Calculated properties

BaAg₂ (space group I4₁/amd) by DFT-r2SCAN -> ε_2 at 3 eV excluding the intraband (Drude) term 4.3, ε_2 at 5 eV excluding the intraband (Drude) term 3.1
Sr₃NiGa₂ (space group Pnma) by DFT-r2SCAN -> Fermi-level density of states 0.87 per eV per atom
TeO₂ (space group P-1) by r2SCAN+rVV10 -> valence-band density-of-states effective mass 5.2 m0, VB effective density of states at 300 K 2.9e+20 cm^-3, energy separation between the two highest valence bands 0.23 eV
Zr₂ON₂ (space group P1) by DFT-r2SCAN -> elastic stiffness constant C45 8.5 GPa, elastic stiffness constant C46 0.5 GPa, elastic stiffness constant C56 -0.1 GPa
C₁₂H₂₆Cl₂N₂O₂ (space group P-1) by r2SCAN+rVV10 shifted to the HSE06 gap -> RI at 589 nm (19° from the c axis) 1.63, refractive index n at 29° from [100] (λ = 589 nm) 1.63, n (λ = 589 nm, E at 9° to b) 1.65
Ca₂Ir₃AuGe₄ (space group P-4m2) by DFT-r2SCAN -> germanium 4p occupation number per atom 3.0, germanium 4p band centre (filled states only, Fermi level at zero) -3.98 eV
W₂Ru₃Ir₃ (space group Pm) by DFT-r2SCAN -> free-carrier plasma energy without interband screening 4.81 eV, smallest principal value of unscreened ħω_p 4.75 eV, solar absorptivity of the opaque material 38 %, visible light transmission (VLT) through a 10 nm film 9 %, hyperbolic bandwidth 0.00 eV, mean ε2 over 800–2500 nm (interband only, no Drude term) 41
KPuO3 (space group Pm-3m) by r2SCAN+U -> maximum integrated spin magnetization within an atomic sphere 2.78 Bohr magnetons